DFT results

* hydroxylated α-Al2O3(0001), with 15.3 bridging OH per nm², Al atom (in AlCl; bonded to Cl, and to 3 O of the surface) of the adsorbed product of the step O-H* + O-AlMeCl* → (O)2AlCl* + CH4 (earlier: AlMe2Cl monomer binds at O-H and loses Me as CH4), coverage 0.73 per nm²: r2SCAN ΔSCF on r2SCAN+rVV10 geometries (remark: its lab check passed, but had no case like this; the product may have lower forms) ΔBE(Al 2p3/2) vs. the substrate peak 0.52 eV, Al 2p3/2 initial-state shift vs. the substrate line 0.17 eV, ΔBE_final(Al 2p3/2) vs. substrate peak 0.35 eV
* F diffusion into the Si-terminated (112) surface of tetragonal MoSi2, 1.2 F/nm², most stable site at depth ≤ 2.15 Å → most stable site at 2.15–4.3 Å depth: RPBE on rescaled rev-vdW-DF2 geometries (remark: not checked against measurements; a host atom moved far off its site) effective barrier for the overall process, ZPE not included 2.85 eV
* gaseous AlCl2(NHtBu), name: (tert-butylamido)dichloroaluminium: B2GP-PLYP-D3(BJ)//ωB97X-D3(BJ) vertical ionisation energy (VIE) 9.24 eV
* transition state of the gas-phase reaction Si(CH3)3(NHSi(CH3)3) + cyclo[OSiH2OSiH2] → Si(CH3)3(NHSiH2OSiH2OSi(CH3)3), singlet path; second reactant: a molecular model of a siloxane ring of two Si; surface modeled: silica: ωB97X-D3(BJ) d(Si–N) of the breaking bond 1.91 angstrom, Mayer bond order of the breaking Si–N bond 0.70, d(Si–O) of the breaking bond 2.11 angstrom, Mayer bond order of the breaking Si–O bond 0.41, interatomic distance R(Si-O) of the incipient bond 2.05 angstrom, Si–O Mayer bond order (forming bond) 0.46